DFT results

tetragonal MgF2 in #136, rutile structure, uniaxial tensile stress along [110]; r²SCAN (remark: past the first instability in r2SCAN); minimum Mg–F distance at maximum stress among atoms that are neighbors in the unstrained crystal 1.95 angstrom; length of the longest original Mg–F bond at the stress maximum 2.37 angstrom